Calculated properties

compound  space group  system  theory  bulk modulus [GPa]  experiment
CoFe2Ni2  No. 107  -  MACE-MPA-0 (machine-learned potential)  166  -
cubic HfO2  Fm-3m  -  LDA  289  HfO2 (PbCl2 type, Pnma): bulk modulus = 340 GPa
N2NbTa  No. 187  -  PET-OMAD-S (machine-learned potential)  306  -
ZrSiC2  P3m1  P3m1 order with 38% unlike pairs  PET-OMat-S+D3(BJ) (machine-learned potential)  160  -
SrCd2F6  P-3m1  on the lattice of SrCa2F6  SevenNet-l3i5 (machine-learned potential)  82  -
C4SiSn3  No. 38  ordered variant in Imm2  MACE-MPA-0 (machine-learned potential)  153  -
Ca2O6TiZr  No. 99  -  rigid-ion Morse (force field)  154  -
HfZrN2  P-6m2  -  PBEsol  275  -
InAl2N3  P3m1  -  PBE  163  -
Al2AsN  No. 115  -  PBEsol  114  -
wurtzite GaN  P63mc  -  GFN1-xTB (tight binding)  98  bulk modulus = 188 GPa (hexagonal)
rock-salt CaO  Fm-3m  -  PBE+D3  110  bulk modulus = 111 GPa (lime, 298 K, isothermal)